{"formula": "As2Ba2OSr2", "sg": "I4/mmm", "xc": "r2SCAN+rVV10", "O 2p orbital occupancy per atom": 5.4, "normalized first moment of the occupied O 2p projected density of states about the VBM [eV]": -3.02}
{"formula": "La2MoO6Zn", "sg": "P-1", "xc": "r2SCAN+U", "Mo 4d orbital occupancy per atom": 3.7, "normalized first moment of the occupied Mo 4d projected density of states about the VBM [eV]": -3.73, "O 2p orbital occupancy per atom": 4.9, "normalized first moment of the occupied O 2p projected density of states about the VBM [eV]": -3.54}